Formula  Symmetry  Theory  Remark  Result
In$_{2}$MgP$_{4}$Si  No. 121  r2SCAN+rVV10  -  energy relative to the most stable decomposition products 6 meV per atom
Be$_{3}$P$_{2}$  No. 72  r2SCAN  -  energy relative to the most stable decomposition products 21 meV per atom
Li3Pd2  R-3m  rev-vdW-DF2  -  energy relative to the most stable decomposition products 12 meV per atom; electronic density of states at the Fermi level N(E$_{F}$) 0.22 per eV per atom
Sc17CO6N10  C2/m  r2SCAN  -  energy relative to the most stable decomposition products 8 meV per atom
PaRu$_{2}$Y$_{2}$  No. 71  r2SCAN  -  energy relative to the most stable decomposition products -94 meV per atom; electronic density of states at the Fermi level N(E$_{F}$) 1.01 per eV per atom
Pd3SnO8  P21/c  r2SCAN  -  energy relative to the most stable decomposition products 21 meV per atom
B$_{9}$Cu$_{4}$Se$_{9}$  No. 2  r2SCAN  -  energy relative to the most stable decomposition products 10 meV per atom
Al$_{2}$AsBi$_{3}$In$_{2}$  No. 35  r2SCAN  with spin-orbit coupling  energy relative to the most stable decomposition products 95 meV per atom